Simulation summary

1. TaWCoSn (I4/mmm), (001) surface: RPBE (remark: on (001), next to Sn) RPBE activation energy for H₂ dissociation from the gas phase 1.12 eV, RPBE transition-state energy for H₂ dissociation 1.12 eV, dissociative chemisorption energy of H₂ with fragments on neighbouring sites at the RPBE level 0.60 eV
2. LiMgNiZn₃(101̄1) surface (R3m): RPBE (remark: on the NiZn2 side of (10−11), nearest to Ni) RPBE activation energy for H₂ dissociation from the gas phase 0.18 eV
3. CoRhGe2 (Pmn21), (101) surface: RPBE (remark: on the second side of (101), nearest to Co) RPBE activation energy for H₂ dissociation from the gas phase 0.13 eV
4. CoPt₂(001) surface (C2/m): RPBE (remark: on the second side of (001), next to Pt) RPBE activation energy for H₂ dissociation from the gas phase 0.36 eV, RPBE transition-state energy for H₂ dissociation 0.36 eV, dissociative chemisorption energy of H₂ with fragments on neighbouring sites at the RPBE level -0.05 eV